First-principles data

Task: estimate the LDA result for a neutral P vacancy (site 2 of 6) in In3AlNP3 (space group R3m) (48-atom cell, from the pure elements) (remark: doubtful: it includes the strain energy of another functional's geometry).
Answer: formation energy 3.8 eV

Q: What does HSE06 give for neutral $\mathrm{Va_{As}}$ in B$_{6}$N$_{3}$P$_{2}$As (space group P3m1) (48-atom supercell, referenced to the pure elements) (remark: doubtful: it includes the strain energy of another functional's geometry)?
A: The formation energy is 2.7 eV.

Task: estimate the MACE-MPA-0+D3(BJ) (machine-learned potential) result for neutral $\mathrm{Va_{O}}$ (site 4 of 5) in ScBaNaSi$_{2}$O$_{7}$ (space group P2$_{1}$/m) (24-atom supercell, referenced to the pure elements).
Answer: formation energy 6.4 eV

Q: What does PBEsol give for neutral $\mathrm{Va_{Se}}$ in Nb$_{4}$TaSe$_{2}$S$_{2}$ (space group C2/m) (27-atom supercell, referenced to the pure elements)?
A: The formation energy is 3.5 eV.

Task: estimate the SevenNet-l3i5 (machine-learned potential) result for neutral $\mathrm{Va_{O}}$ (site 1 of 6) in ZnMgO$_{2}$ (space group Cm) (36-atom supercell, referenced to the pure elements).
Answer: formation energy 5.7 eV

Task: estimate the HSE06 result for neutral $\mathrm{Va_{La}}$ (site 3 of 5) in AlYLa$_{14}$ (space group P4/mmm) (32-atom supercell, referenced to the pure elements) (remark: doubtful: it includes the strain energy of another functional's geometry).
Answer: formation energy 1.3 eV

Q: What does PBEsol give for neutral $\mathrm{Ir_{i}}$ in Ir$_{2}$CaBaN$_{2}$ (space group P$\bar{4}$m2) (24-atom supercell, referenced to the pure elements) (remark: doubtful)?
A: The formation energy is 3.3 eV.

Q: What does AM05 give for neutral $\mathrm{Ge_{W}}$ (next to 3 Ge and 7 Si) in W$_{3}$GeSi$_{5}$ (space group Fmm2) (27-atom supercell, referenced to the pure elements) (remark: doubtful: it includes the strain energy of another functional's geometry)?
A: The formation energy is 4.5 eV.

Task: estimate the mBEEF result for neutral $\mathrm{Zr_{Sc}}$ (9-fold site) in BiZr$_{2}$Sc$_{2}$As (space group I4mm) (30-atom supercell, referenced to the pure elements) (remark: doubtful: it includes the strain energy of another functional's geometry).
Answer: formation energy 0.2 eV

Task: estimate the LDA result for neutral $\mathrm{Cd_{i}}$ in ZnCdMg$_{2}$Se$_{4}$ (space group Cm) (32-atom supercell, referenced to the pure elements) (remark: doubtful: it includes the strain energy of another functional's geometry).
Answer: formation energy 1.8 eV

Q: What does LDA give for neutral $\mathrm{Va_{N}}$ (next to 4 Ga) in Ga$_{2}$InN$_{2}$As (space group P3m1) (48-atom supercell, referenced to the pure elements) (remark: doubtful: it includes the strain energy of another functional's geometry)?
A: The formation energy is 1.4 eV.

Task: estimate the WC result for neutral $\mathrm{Li_{Cd}}$ in CdLi$_{4}$P$_{2}$ (space group R$\bar{3}$m) (28-atom supercell, referenced to the pure elements) (remark: doubtful: it includes the strain energy of another functional's geometry).
Answer: formation energy 0.2 eV

Task: estimate the SevenNet-l3i5 (machine-learned potential) result for neutral $\mathrm{Va_{N}}$ in Hf$_{6}$N$_{2}$O (space group P$\bar{3}$1m) (27-atom supercell, referenced to the pure elements).
Answer: formation energy 3.4 eV

Q: What does AM05 give for neutral $\mathrm{Hf_{Te}}$ (next to 1 Hf and 2 Zr) in a sheet of ZrHfS$_{2}$Te$_{2}$ (36-atom supercell, referenced to the pure elements) (remark: doubtful: it includes the strain energy of another functional's geometry)?
A: The formation energy is 4.4 eV.

Q: What does PET-OMat-S (machine-learned potential) give for neutral $\mathrm{Va_{S}}$ (site 1 of 3) in Zn$_{6}$S$_{3}$SeTe$_{2}$ (space group Cm) (24-atom supercell, referenced to the pure elements)?
A: The formation energy is 3.3 eV.

Task: estimate the r2SCAN result for neutral $\mathrm{Ag_{i}}$ in SnAuAgBaSe$_{4}$ (space group C2) (32-atom supercell, referenced to the pure elements).
Answer: formation energy 1.3 eV